Computed values

formula, symmetry, case, theory, result
Sn₃TiS₄Te₄, "C2, monoclinic", "bismuth-on-tin substitution (next to 2 S and 4 Te), 1 in 6", MACE-MPA-0 (machine-learned potential), substitution energy E_sub 0.23 eV
Zn₂CdSTe₂, "P3m1, trigonal", "(112̄0) facet, 8.5 Å film", mBEEF, CBM depth below vacuum 3.79 eV